With PBEsol, we obtain for C3GeSi3Sn (P3m1, no. 156) (+0.5% uniaxial strain along [1-100]) an a-axis length of 3.364 Å, a unit-cell edge length c of 11.44 Å, a ρ of 4.630 g/cc, an average nearest-neighbor distance of 1.962 Å and a maximum distance from Ge to its first-shell neighbors of 2.289 Å. Calculations on Hf3P2S3 (P-62m, no. 189) (-1.5% biaxial strain in the (0001) plane) with PBEsol yield an electronic density of states near the Fermi level (within about 0.2 eV) of 0.174 states/eV per atom.